Computed values

## InPaBr6 [C2/m]
r2SCAN+rVV10 results
interlayer spacing in the crystal: 5.60 angstrom
minimum interlayer atom–atom distance: 3.78 angstrom

## copper antimony diselenide (CuSbSe2) [#8]
r2SCAN+rVV10 results
interlayer spacing in the crystal: 5.68 angstrom
minimum interlayer atom–atom distance: 3.67 angstrom